Relaxed structures from a DFT study of interstitial Li at the C core of the basal 30° Shockley partial in SiC (P63mc)

They can include metastable forms and reference structures, such as a clean host or a free molecule. Learned potentials proposed many of the starting structures, and made any amorphous part.

The defect in the dipole's cell (C448LiSi448, charge +1), relaxed in r2SCAN:
897
Lattice="19.1785 -20.1684 -0.681 18.2296 20.1684 0.7312 0 0 12.3107" pbc="T T T"
Si 11.867 0.241 0.034
Si 20.818 -2.201 0.13
C 15.399 -0.338 0.08
C 17.267 -17.958 0.19
Si 20.829 -17.333 0.193
C 20.884 -15.443 0.248
C 20.895 -5.354 0.24
Si 19.104 -4.732 0.226
C 19.051 -2.836 0.155
C 24.43 -2.8 0.182
Si 15.494 -2.228 0.188
Si 26.207 -2.137 0.194
C 15.55 -15.435 0.283
Si 19.109 -14.81 0.258
C 19.138 -12.914 0.289
C 24.498 -12.927 0.313
Si 15.582 -12.29 0.323
Si 20.921 -12.29 0.29
C 15.59 -10.405 0.323
C 20.93 -10.399 0.301
Si 17.366 -9.774 0.3
Si 22.71 -9.762 0.322
C 17.36 -7.881 0.282
C 22.704 -7.861 0.316
Si 15.581 -7.265 0.296
Si 20.916 -7.245 0.282
C 15.561 -5.378 0.268
Si 13.781 -4.762 0.308
Si 24.471 -4.696 0.276
C 13.742 -2.867 0.272
Si 10.246 -2.328 0.334
C 13.803 -12.905 0.362
Si 26.283 -12.303 0.357
C 10.255 -10.392 0.425
C 26.285 -10.402 0.383
Si 12.035 -9.777 0.373
Si 28.065 -9.761 0.448
C 12.031 -7.894 0.354
Si 10.251 -7.289 0.415
Si 26.281 -7.209 0.39
C 10.247 -5.416 0.418
C 26.278 -5.299 0.356
C 28.064 -7.853 0.475
Si 8.476 -4.79 0.493
Si 29.893 -4.697 0.541
C 8.483 -2.909 0.533
C 31.671 -5.35 0.595
C 29.938 -2.801 0.601
Si 4.994 -2.225 0.648
Si 8.657 0.231 0.585
C 3.217 -2.846 0.664
Si 31.752 -2.191 0.688
C 5.07 -0.329 0.746
C 31.878 -0.297 0.834
Si 3.319 0.31 0.775
Si 35.418 0.32 0.835
Si 30.141 0.344 0.908
C 3.421 2.201 0.872
Si 7.031 2.786 0.93
C 8.833 2.106 0.974
C 30.2 2.242 1.023
Si 33.737 2.845 0.959
C 7.087 4.684 0.995
Si 5.294 5.34 0.963
Si 28.479 2.971 1.139
Si 10.668 5.334 1.076
Si 32.015 5.373 1.067
C 10.686 7.225 1.121
C 28.489 4.826 1.161
Si 26.709 5.419 1.238
C 26.707 7.296 1.229
Si 12.474 7.864 1.2
Si 28.486 7.903 1.17
C 12.463 9.756 1.214
Si 24.925 10.397 1.225
C 24.927 12.279 1.221
Si 12.471 12.926 1.246
C 24.997 2.251 1.313
Si 12.574 2.717 1.278
C 12.502 4.672 1.253
C 23.182 4.752 1.319
Si 16.09 5.352 1.32
Si 21.406 5.372 1.34
C 16.053 7.246 1.282
C 21.383 7.263 1.307
Si 17.832 7.878 1.302
Si 23.154 7.896 1.282
C 17.817 9.765 1.29
C 23.148 9.775 1.263
Si 14.249 10.395 1.259
Si 19.597 10.399 1.29
C 14.252 12.292 1.28
C 19.602 12.292 1.297
Si 17.827 12.916 1.306
Si 23.157 12.906 1.267
C 17.851 14.805 1.337
C 23.171 14.79 1.298
Si 16.079 15.439 1.337
Si 21.407 15.429 1.335
Si 25.073 0.352 1.434
C 14.366 2.173 1.409
C 19.707 2.214 1.425
Si 17.924 2.834 1.422
Si 23.224 2.864 1.369
C 17.869 4.724 1.355
C 16.13 17.333 1.398
Si 17.919 17.963 1.415
C 23.341 -0.298 1.523
Si 19.809 0.318 1.532
C 18 19.858 1.493
C 18.06 -0.324 1.571
Si 14.464 0.279 1.595
C 19.928 -17.96 1.718
Si 18.163 -17.33 1.737
C 16.394 -2.85 1.728
C 21.728 -2.824 1.692
Si 18.151 -2.214 1.683
Si 23.5 -2.182 1.686
C 12.665 -0.355 1.688
C 18.212 -15.44 1.791
Si 16.443 -14.806 1.822
Si 21.786 -14.815 1.796
C 21.816 -12.917 1.827
Si 18.248 -12.291 1.832
Si 23.6 -12.292 1.849
C 18.258 -10.403 1.838
Si 20.035 -9.769 1.836
C 14.693 -7.883 1.844
C 20.029 -7.873 1.822
Si 18.246 -7.255 1.814
C 18.224 -5.367 1.777
C 23.58 -5.335 1.817
Si 16.441 -4.744 1.789
Si 21.78 -4.719 1.773
C 27.205 -2.721 1.813
Si 12.829 -2.244 1.803
C 16.469 -12.914 1.852
Si 12.922 -12.277 1.911
C 12.926 -10.399 1.904
C 23.607 -10.396 1.867
Si 14.7 -9.774 1.864
Si 25.389 -9.757 1.912
C 25.385 -7.847 1.918
Si 12.912 -7.27 1.88
Si 23.594 -7.229 1.859
C 12.893 -5.382 1.864
Si 11.112 -4.764 1.941
Si 27.189 -4.653 1.901
C 11.066 -2.834 1.947
Si 9.363 -9.777 1.972
C 9.36 -7.9 1.959
Si 7.587 -7.279 2.019
Si 28.963 -7.22 2.032
C 7.595 -5.402 2.043
C 28.974 -5.317 2.049
Si 5.835 -4.753 2.103
Si 7.66 -2.266 2.115
Si 29.05 -2.159 2.142
Si 32.58 -4.721 2.158
C 5.872 -2.858 2.161
C 32.63 -2.825 2.226
Si 2.344 -2.21 2.214
C 7.822 -0.371 2.192
Si 34.429 -2.201 2.264
C 2.417 -0.315 2.292
Si 0.663 0.318 2.314
Si 6.017 0.283 2.275
Si 27.634 0.55 2.345
C 34.519 -0.306 2.363
Si 32.76 0.329 2.4
C 6.12 2.173 2.442
Si 4.335 2.819 2.428
C 29.273 -0.294 2.452
C 32.843 2.219 2.493
C 4.391 4.712 2.486
Si 9.71 2.676 2.596
Si 31.09 2.86 2.564
C 9.784 4.652 2.627
C 31.123 4.749 2.612
Si 7.983 5.315 2.559
C 8.005 7.222 2.585
C 27.619 2.368 2.703
Si 29.368 5.417 2.692
C 29.375 7.295 2.701
Si 9.781 7.865 2.651
C 9.784 9.761 2.678
Si 11.567 10.399 2.744
Si 25.851 2.917 2.822
Li 11.579 4.019 2.794
C 25.826 4.79 2.795
Si 13.454 5.372 2.799
Si 24.054 5.396 2.842
C 13.378 7.247 2.759
C 18.72 7.254 2.848
C 24.042 7.281 2.818
Si 15.166 7.879 2.809
Si 20.495 7.884 2.844
Si 25.817 7.902 2.774
C 15.145 9.764 2.805
C 20.485 9.77 2.827
C 25.813 9.776 2.756
Si 16.928 10.398 2.827
Si 22.262 10.401 2.807
C 11.567 12.302 2.771
C 16.931 12.292 2.84
C 22.266 12.289 2.809
Si 15.152 12.918 2.829
Si 20.494 12.914 2.837
C 11.614 2.121 2.877
C 22.356 2.228 2.927
Si 15.249 2.818 2.946
Si 20.579 2.846 2.949
C 15.206 4.711 2.866
C 20.528 4.735 2.891
Si 18.75 5.361 2.887
C 15.176 14.808 2.86
C 20.514 14.801 2.868
Si 18.747 15.435 2.886
C 18.792 17.329 2.944
C 26.053 -0.248 2.987
Si 22.446 0.334 3.044
C 17.04 2.204 2.972
C 15.407 -0.34 3.129
C 20.699 -0.313 3.09
Si 17.155 0.305 3.086
C 19.049 -2.836 3.236
Si 20.815 -2.201 3.21
C 17.267 -17.958 3.267
Si 20.83 -17.334 3.269
C 20.885 -15.443 3.325
Si 19.109 -14.81 3.335
C 15.562 -5.378 3.343
C 20.894 -5.355 3.319
Si 19.103 -4.732 3.305
C 13.742 -2.87 3.329
C 24.447 -2.788 3.259
Si 15.494 -2.232 3.255
Si 26.235 -2.117 3.278
Si 11.793 0.234 3.292
C 15.55 -15.435 3.36
C 13.804 -12.905 3.439
C 19.138 -12.915 3.366
C 24.496 -12.923 3.391
Si 15.583 -12.29 3.399
Si 20.921 -12.29 3.367
Si 26.281 -12.303 3.438
C 15.59 -10.405 3.397
C 20.929 -10.399 3.378
Si 12.035 -9.777 3.449
Si 17.367 -9.774 3.377
Si 22.71 -9.763 3.4
C 12.031 -7.894 3.431
C 17.36 -7.881 3.358
C 22.703 -7.863 3.393
Si 15.581 -7.265 3.373
Si 20.915 -7.245 3.36
C 26.28 -5.299 3.432
Si 13.782 -4.764 3.381
Si 24.477 -4.689 3.353
C 10.255 -10.391 3.503
C 26.285 -10.402 3.461
Si 28.065 -9.761 3.528
Si 10.251 -7.291 3.483
Si 26.282 -7.208 3.467
C 10.246 -5.418 3.489
C 28.064 -7.853 3.553
Si 8.474 -4.795 3.582
Si 29.892 -4.698 3.624
C 8.472 -2.919 3.644
Si 10.227 -2.324 3.594
C 31.671 -5.35 3.673
C 3.217 -2.845 3.735
C 29.934 -2.803 3.692
Si 4.995 -2.225 3.718
Si 31.747 -2.187 3.772
C 5.079 -0.328 3.79
Si 8.584 0.245 3.842
Si 3.324 0.31 3.832
C 31.858 -0.294 3.931
Si 35.42 0.321 3.913
C 3.424 2.201 3.947
Si 30.1 0.352 4.003
Si 7.019 2.8 4.023
Si 33.737 2.845 4.036
Si 5.29 5.345 4.042
C 8.798 2.129 4.088
C 30.203 2.24 4.107
C 7.079 4.694 4.077
Si 32.016 5.373 4.144
C 10.216 -0.508 4.157
Si 28.473 2.927 4.226
C 28.484 4.802 4.242
C 10.682 7.245 4.21
Si 28.485 7.905 4.248
C 12.495 4.693 4.33
Si 10.65 5.375 4.274
Si 26.711 5.414 4.316
C 26.708 7.294 4.307
Si 12.476 7.868 4.288
C 12.464 9.759 4.293
C 23.148 9.775 4.341
Si 14.25 10.396 4.339
Si 24.925 10.398 4.302
C 24.927 12.28 4.297
Si 12.471 12.927 4.325
Si 23.157 12.907 4.343
C 24.997 2.26 4.387
Si 23.225 2.865 4.444
C 17.867 4.723 4.435
C 23.181 4.753 4.396
Si 16.088 5.351 4.409
Si 21.406 5.373 4.417
C 16.052 7.246 4.36
C 21.383 7.264 4.384
Si 17.832 7.878 4.381
Si 23.154 7.896 4.359
C 17.817 9.765 4.368
Si 19.597 10.399 4.368
C 14.252 12.293 4.358
C 19.602 12.292 4.375
Si 17.827 12.916 4.384
C 17.851 14.804 4.416
C 23.172 14.791 4.371
Si 16.08 15.439 4.415
Si 21.407 15.43 4.41
Si 25.112 0.369 4.495
C 14.371 2.182 4.495
C 19.704 2.213 4.504
Si 12.571 2.751 4.471
Si 17.92 2.833 4.503
C 16.131 17.333 4.475
Si 17.92 17.963 4.493
C 23.362 -0.29 4.584
Si 19.799 0.317 4.612
C 18.001 19.858 4.572
C 12.848 -0.369 4.749
C 18.042 -0.322 4.652
Si 14.545 0.282 4.662
C 19.931 -17.961 4.796
Si 18.163 -17.331 4.815
Si 21.782 -4.717 4.849
C 16.383 -2.846 4.808
C 21.733 -2.821 4.767
Si 18.144 -2.213 4.761
Si 23.505 -2.175 4.759
C 18.213 -15.441 4.869
Si 16.443 -14.807 4.9
Si 21.783 -14.811 4.874
C 16.468 -12.913 4.93
C 21.814 -12.914 4.905
Si 18.248 -12.291 4.91
Si 23.6 -12.292 4.928
C 18.257 -10.403 4.915
C 23.607 -10.396 4.946
Si 14.705 -9.78 4.942
Si 20.035 -9.769 4.914
C 14.704 -7.895 4.922
C 20.027 -7.873 4.9
Si 18.244 -7.255 4.892
Si 23.595 -7.229 4.935
C 12.926 -5.421 4.941
C 18.221 -5.366 4.856
C 23.581 -5.335 4.891
Si 16.436 -4.742 4.868
C 27.196 -2.731 4.895
Si 12.873 -2.271 4.878
Si 12.922 -12.276 4.988
C 12.927 -10.398 4.981
Si 25.389 -9.757 4.991
C 9.363 -7.892 5.038
C 25.386 -7.846 4.996
Si 12.928 -7.29 4.958
Si 11.152 -4.843 5.015
Si 27.186 -4.656 4.98
C 11.166 -3.011 5.017
Si 9.364 -9.773 5.05
Si 7.586 -7.281 5.099
Si 28.962 -7.221 5.111
C 7.588 -5.407 5.123
C 28.971 -5.321 5.128
Si 5.825 -4.76 5.181
Si 32.581 -4.722 5.235
C 5.84 -2.872 5.241
Si 7.597 -2.259 5.198
Si 29.021 -2.147 5.221
C 32.635 -2.828 5.301
Si 2.351 -2.21 5.292
Si 34.432 -2.201 5.341
C 7.61 -0.363 5.296
C 2.435 -0.314 5.368
C 34.525 -0.307 5.438
Si 0.671 0.316 5.391
Si 5.922 0.298 5.367
C 29.16 -0.263 5.513
Si 32.772 0.331 5.469
C 6.095 2.186 5.525
Si 4.325 2.83 5.509
C 32.847 2.22 5.571
Si 31.094 2.863 5.638
C 4.384 4.72 5.565
Si 7.981 5.317 5.646
Si 9.793 2.738 5.687
C 9.778 4.657 5.726
C 31.125 4.751 5.689
C 8.003 7.226 5.664
Si 9.78 7.872 5.745
C 27.59 2.372 5.776
Si 29.37 5.42 5.761
C 13.371 7.228 5.838
C 29.376 7.296 5.775
C 9.782 9.766 5.76
C 25.814 9.778 5.833
Si 11.567 10.4 5.824
C 11.567 12.303 5.849
C 10.242 -0.518 5.897
Si 25.837 2.928 5.897
C 15.188 4.71 5.944
C 25.82 4.797 5.875
Si 13.398 5.329 5.888
Si 24.051 5.4 5.92
C 18.721 7.254 5.926
C 24.04 7.283 5.896
Si 15.156 7.868 5.888
Si 20.495 7.884 5.921
Si 25.817 7.903 5.851
C 15.142 9.759 5.883
C 20.485 9.77 5.905
Si 16.926 10.395 5.905
Si 22.262 10.402 5.885
C 16.93 12.29 5.918
C 22.267 12.291 5.886
Si 15.152 12.917 5.907
Si 20.495 12.915 5.915
C 15.177 14.807 5.938
C 20.516 14.802 5.946
C 25.946 -0.286 6.044
C 11.634 2.145 5.962
C 22.36 2.229 6.004
Si 15.247 2.82 6.035
Si 20.581 2.846 6.027
C 20.529 4.734 5.968
Si 18.75 5.361 5.966
Si 18.748 15.436 5.964
C 18.796 17.33 6.021
Si 22.458 0.334 6.111
Si 27.589 0.553 6.139
C 17.039 2.204 6.055
C 15.397 -0.334 6.24
C 20.707 -0.313 6.163
Si 11.868 0.25 6.205
Si 17.149 0.307 6.184
C 17.267 -17.958 6.345
Si 20.829 -17.333 6.349
C 19.051 -2.836 6.311
C 24.43 -2.8 6.338
Si 15.493 -2.226 6.346
Si 20.818 -2.201 6.286
Si 26.207 -2.137 6.349
C 15.55 -15.435 6.438
C 20.883 -15.443 6.403
Si 19.108 -14.81 6.413
C 19.138 -12.914 6.444
Si 20.921 -12.29 6.445
C 17.36 -7.881 6.437
Si 20.916 -7.245 6.437
C 15.561 -5.378 6.424
C 20.895 -5.354 6.395
Si 19.104 -4.731 6.382
Si 24.471 -4.696 6.431
C 13.742 -2.866 6.428
C 13.803 -12.905 6.517
C 24.497 -12.926 6.469
Si 15.582 -12.29 6.478
Si 26.281 -12.303 6.517
C 15.59 -10.405 6.478
C 20.929 -10.399 6.456
C 26.284 -10.401 6.54
Si 12.035 -9.777 6.528
Si 17.366 -9.774 6.455
Si 22.71 -9.762 6.477
C 12.031 -7.894 6.509
C 22.704 -7.861 6.471
Si 15.581 -7.265 6.451
Si 26.281 -7.208 6.546
C 26.278 -5.298 6.512
Si 13.781 -4.762 6.464
Si 10.247 -2.325 6.49
C 10.255 -10.392 6.58
Si 28.064 -9.759 6.609
C 28.064 -7.852 6.632
Si 10.251 -7.289 6.57
C 10.247 -5.416 6.574
Si 8.477 -4.79 6.649
Si 29.893 -4.697 6.697
C 8.484 -2.909 6.689
Si 8.663 0.242 6.746
C 31.671 -5.35 6.75
C 3.217 -2.846 6.819
C 29.938 -2.801 6.757
Si 4.994 -2.225 6.804
Si 31.752 -2.191 6.843
C 5.07 -0.329 6.902
Si 3.32 0.31 6.931
C 31.878 -0.297 6.99
Si 35.418 0.321 6.991
C 3.421 2.201 7.028
Si 30.141 0.344 7.063
C 8.844 2.114 7.141
Si 7.042 2.786 7.093
Si 33.736 2.844 7.114
Si 5.292 5.339 7.121
C 30.2 2.242 7.178
C 7.08 4.684 7.155
Si 32.015 5.373 7.222
Si 28.479 2.971 7.295
C 28.489 4.826 7.316
Si 10.693 5.303 7.293
C 10.686 7.216 7.281
Si 28.486 7.903 7.325
C 12.493 4.682 7.412
Si 26.709 5.419 7.393
C 16.051 7.245 7.437
C 26.707 7.296 7.384
Si 12.47 7.858 7.363
Si 23.154 7.896 7.437
C 12.463 9.755 7.37
C 17.817 9.765 7.446
C 23.148 9.775 7.419
Si 14.248 10.393 7.416
Si 19.597 10.399 7.445
Si 24.925 10.397 7.38
C 14.251 12.291 7.436
C 24.926 12.279 7.376
Si 12.471 12.926 7.403
Si 23.157 12.906 7.423
C 24.997 2.251 7.468
Si 12.527 2.782 7.513
Si 23.224 2.864 7.524
C 17.865 4.725 7.511
C 23.182 4.752 7.475
Si 16.08 5.35 7.482
Si 21.406 5.372 7.495
C 21.383 7.264 7.462
Si 17.83 7.877 7.458
C 19.602 12.292 7.453
Si 17.827 12.915 7.462
C 17.851 14.804 7.493
C 23.171 14.79 7.454
Si 16.079 15.439 7.492
Si 21.407 15.429 7.49
Si 25.073 0.352 7.59
C 14.341 2.187 7.574
C 19.707 2.214 7.58
Si 17.923 2.835 7.58
C 16.13 17.333 7.553
Si 17.919 17.963 7.57
C 18 19.858 7.649
C 18.06 -0.324 7.727
C 23.341 -0.298 7.679
Si 19.809 0.318 7.687
C 21.729 -2.824 7.847
Si 18.151 -2.214 7.838
Si 23.5 -2.182 7.842
C 12.664 -0.357 7.847
Si 14.454 0.292 7.753
C 19.928 -17.96 7.874
Si 18.162 -17.329 7.892
C 18.212 -15.44 7.947
C 18.224 -5.367 7.933
Si 16.441 -4.744 7.945
Si 21.78 -4.719 7.928
C 16.394 -2.85 7.884
Si 16.443 -14.806 7.977
Si 21.785 -14.815 7.952
C 16.469 -12.914 8.008
C 21.815 -12.917 7.982
Si 18.248 -12.291 7.988
Si 23.599 -12.292 8.005
C 18.258 -10.403 7.993
C 23.606 -10.396 8.023
Si 14.7 -9.774 8.02
Si 20.035 -9.769 7.992
C 14.693 -7.883 7.999
C 20.029 -7.873 7.978
Si 12.911 -7.271 8.036
Si 18.246 -7.255 7.969
Si 23.594 -7.229 8.015
C 12.893 -5.382 8.019
C 23.58 -5.335 7.972
C 27.205 -2.721 7.969
Si 12.828 -2.243 7.96
Si 12.922 -12.277 8.067
C 12.926 -10.399 8.059
Si 9.363 -9.777 8.127
Si 25.388 -9.757 8.068
C 9.36 -7.9 8.114
C 25.385 -7.847 8.074
Si 11.112 -4.764 8.096
Si 27.189 -4.653 8.057
C 11.066 -2.835 8.103
Si 7.587 -7.279 8.175
Si 28.963 -7.22 8.188
C 7.595 -5.403 8.198
C 28.974 -5.317 8.205
Si 5.835 -4.753 8.258
Si 32.58 -4.721 8.313
C 5.873 -2.858 8.317
Si 7.661 -2.264 8.27
Si 29.05 -2.159 8.297
C 7.823 -0.369 8.348
C 32.63 -2.825 8.381
Si 2.344 -2.21 8.369
Si 34.429 -2.201 8.42
C 2.416 -0.315 8.447
Si 6.019 0.284 8.431
C 34.519 -0.306 8.519
Si 0.663 0.318 8.469
Si 27.634 0.55 8.5
C 29.273 -0.294 8.608
Si 32.76 0.329 8.555
C 6.122 2.173 8.599
C 32.843 2.219 8.649
Si 4.337 2.819 8.584
C 4.388 4.712 8.643
Si 31.09 2.86 8.719
Si 7.992 5.312 8.716
C 8.004 7.223 8.74
Si 9.777 2.725 8.771
C 9.786 4.645 8.785
C 31.123 4.749 8.767
Si 29.368 5.417 8.847
Si 9.786 7.856 8.81
C 9.784 9.758 8.835
C 27.619 2.368 8.858
C 13.373 7.23 8.915
C 29.375 7.295 8.856
Si 25.817 7.902 8.93
C 25.813 9.776 8.911
Si 11.567 10.396 8.9
C 11.567 12.301 8.926
C 11.605 2.131 9.044
Si 25.851 2.917 8.977
C 15.19 4.711 9.02
C 20.527 4.735 9.046
C 25.826 4.79 8.951
Si 13.398 5.33 8.953
Si 18.748 5.361 9.042
Si 24.054 5.396 8.997
C 18.72 7.254 9.003
C 24.042 7.281 8.974
Si 15.155 7.868 8.964
Si 20.494 7.884 8.999
C 15.142 9.758 8.96
C 20.484 9.769 8.983
Si 16.926 10.395 8.982
Si 22.261 10.401 8.962
C 16.93 12.291 8.996
C 22.266 12.289 8.964
Si 15.152 12.917 8.984
Si 20.494 12.914 8.992
C 15.176 14.808 9.016
C 20.514 14.8 9.023
Si 18.747 15.435 9.041
C 26.053 -0.248 9.143
C 17.039 2.203 9.127
C 22.357 2.229 9.082
Si 15.245 2.821 9.101
Si 20.58 2.846 9.104
C 18.792 17.329 9.099
C 20.699 -0.313 9.245
Si 17.153 0.306 9.241
Si 22.447 0.334 9.199
C 15.405 -0.338 9.283
C 17.267 -17.958 9.422
Si 20.83 -17.334 9.425
C 19.05 -2.836 9.391
C 24.447 -2.788 9.414
Si 15.493 -2.229 9.41
Si 20.815 -2.201 9.366
Si 26.235 -2.117 9.433
Si 11.79 0.246 9.446
C 15.55 -15.435 9.516
C 20.884 -15.443 9.481
Si 19.109 -14.81 9.491
C 19.138 -12.915 9.522
C 24.495 -12.923 9.546
Si 20.921 -12.29 9.523
C 20.929 -10.399 9.534
Si 17.367 -9.774 9.532
C 17.361 -7.881 9.513
C 22.703 -7.863 9.549
Si 15.581 -7.265 9.529
Si 20.915 -7.245 9.515
C 15.562 -5.379 9.498
C 20.894 -5.355 9.474
Si 13.783 -4.765 9.536
Si 19.104 -4.732 9.461
Si 24.477 -4.689 9.508
C 13.743 -2.872 9.483
C 13.804 -12.905 9.594
Si 15.583 -12.29 9.554
Si 26.282 -12.304 9.591
C 15.591 -10.405 9.553
C 26.285 -10.402 9.616
Si 12.035 -9.777 9.604
Si 22.709 -9.763 9.555
C 12.031 -7.895 9.586
Si 10.251 -7.291 9.638
Si 26.282 -7.208 9.622
C 10.246 -5.418 9.644
C 26.28 -5.299 9.588
C 10.255 -10.391 9.658
Si 28.065 -9.762 9.682
C 28.064 -7.853 9.708
Si 8.474 -4.795 9.737
Si 10.227 -2.323 9.749
C 31.671 -5.35 9.828
Si 29.892 -4.698 9.779
C 8.472 -2.92 9.799
C 29.934 -2.803 9.847
C 3.217 -2.845 9.89
Si 4.995 -2.224 9.872
Si 31.747 -2.187 9.928
C 5.079 -0.328 9.945
Si 3.323 0.31 9.987
Si 8.589 0.256 9.992
C 31.858 -0.294 10.086
Si 35.42 0.321 10.069
C 3.423 2.201 10.101
Si 30.1 0.352 10.158
C 8.809 2.137 10.238
Si 7.029 2.801 10.175
Si 33.737 2.845 10.191
C 7.075 4.694 10.229
Si 5.291 5.344 10.197
C 10.216 -0.51 10.31
C 30.203 2.24 10.262
Si 10.696 5.3 10.345
Si 32.016 5.373 10.3
Si 28.473 2.927 10.382
C 28.484 4.802 10.397
C 10.688 7.213 10.355
Si 12.471 7.856 10.436
Si 28.485 7.905 10.403
C 12.463 9.753 10.448
C 24.997 2.261 10.542
C 12.5 4.685 10.483
Si 26.711 5.414 10.471
C 16.051 7.244 10.515
C 21.383 7.264 10.54
C 26.708 7.294 10.462
Si 17.829 7.877 10.535
Si 23.154 7.896 10.514
C 17.816 9.764 10.523
C 23.148 9.775 10.496
Si 14.248 10.392 10.493
Si 19.597 10.399 10.523
Si 24.925 10.398 10.457
C 14.251 12.291 10.513
C 19.602 12.291 10.531
C 24.927 12.28 10.452
Si 12.471 12.926 10.479
Si 17.827 12.915 10.539
Si 23.157 12.907 10.498
C 23.172 14.791 10.526
C 14.359 2.187 10.644
Si 12.541 2.79 10.562
Si 23.225 2.865 10.599
C 17.864 4.723 10.589
C 23.181 4.753 10.551
Si 16.08 5.349 10.557
Si 21.406 5.372 10.572
C 17.851 14.804 10.571
Si 16.08 15.438 10.57
Si 21.407 15.43 10.565
C 16.131 17.333 10.631
Si 17.92 17.963 10.648
C 23.362 -0.29 10.739
Si 25.112 0.369 10.65
C 19.706 2.213 10.658
Si 17.922 2.833 10.655
C 18.001 19.858 10.728
C 18.042 -0.323 10.806
Si 14.539 0.289 10.813
Si 19.799 0.317 10.766
C 21.733 -2.821 10.922
Si 18.144 -2.213 10.916
Si 23.505 -2.174 10.914
C 12.849 -0.376 10.898
C 19.93 -17.961 10.951
Si 18.163 -17.331 10.97
C 18.213 -15.441 11.025
Si 21.783 -14.811 11.03
Si 18.244 -7.255 11.047
C 18.221 -5.366 11.011
C 23.581 -5.335 11.047
Si 16.436 -4.743 11.023
Si 21.783 -4.717 11.004
C 16.384 -2.847 10.962
C 27.196 -2.731 11.05
Si 12.875 -2.272 11.031
Si 16.443 -14.807 11.055
C 16.468 -12.913 11.086
C 21.814 -12.914 11.06
Si 12.922 -12.276 11.144
Si 18.248 -12.291 11.066
Si 23.6 -12.292 11.083
C 12.927 -10.398 11.137
C 18.257 -10.403 11.071
C 23.607 -10.396 11.101
Si 14.705 -9.78 11.097
Si 20.035 -9.769 11.07
Si 25.389 -9.757 11.145
C 14.704 -7.896 11.077
C 20.027 -7.873 11.056
Si 12.928 -7.291 11.113
Si 23.595 -7.23 11.09
C 12.926 -5.422 11.096
Si 27.186 -4.656 11.135
Si 9.364 -9.773 11.206
C 9.363 -7.892 11.193
C 25.386 -7.847 11.151
Si 11.152 -4.843 11.17
C 11.166 -3.012 11.172
Si 7.586 -7.281 11.254
Si 28.962 -7.222 11.265
C 7.587 -5.407 11.278
C 28.971 -5.321 11.283
Si 5.825 -4.759 11.336
Si 32.581 -4.722 11.39
C 5.84 -2.872 11.396
Si 7.597 -2.258 11.35
Si 2.351 -2.21 11.447
Si 29.021 -2.147 11.376
C 7.609 -0.362 11.446
C 32.635 -2.828 11.456
Si 34.432 -2.201 11.496
C 2.435 -0.314 11.523
Si 0.671 0.316 11.547
Si 5.922 0.299 11.52
C 34.525 -0.307 11.594
Si 32.772 0.331 11.624
C 29.16 -0.263 11.669
C 6.095 2.187 11.676
C 32.847 2.22 11.726
Si 4.325 2.831 11.662
C 4.384 4.72 11.72
Si 9.793 2.734 11.831
Si 31.094 2.863 11.793
C 9.787 4.651 11.848
C 31.125 4.751 11.844
Si 7.988 5.314 11.786
C 8.004 7.223 11.817
C 27.59 2.372 11.931
Si 29.37 5.42 11.916
C 29.376 7.296 11.93
Si 9.784 7.862 11.878
C 9.784 9.76 11.91
C 25.82 4.797 12.03
Si 13.399 5.326 12.025
C 13.372 7.226 11.994
Si 15.156 7.868 12.041
Si 25.817 7.903 12.006
C 15.142 9.758 12.038
C 25.814 9.778 11.989
Si 11.567 10.398 11.976
Si 22.262 10.402 12.04
C 11.567 12.301 12.004
C 22.267 12.291 12.041
C 10.238 -0.522 12.051
C 11.636 2.136 12.084
Si 25.837 2.928 12.052
C 15.19 4.709 12.102
C 20.529 4.734 12.123
Si 18.751 5.36 12.118
Si 24.051 5.4 12.075
C 18.721 7.254 12.08
C 24.04 7.283 12.051
Si 20.495 7.884 12.076
C 20.485 9.77 12.06
Si 16.926 10.395 12.06
C 16.93 12.29 12.073
Si 15.152 12.917 12.061
Si 20.495 12.915 12.07
C 15.177 14.807 12.093
C 20.516 14.802 12.101
Si 18.748 15.436 12.119
C 25.946 -0.286 12.199
C 17.042 2.202 12.206
C 22.36 2.229 12.16
Si 15.253 2.818 12.171
Si 20.581 2.845 12.181
C 18.796 17.33 12.177
C 20.707 -0.313 12.318
Si 17.15 0.305 12.337
Si 22.458 0.334 12.266
Si 27.588 0.553 12.294
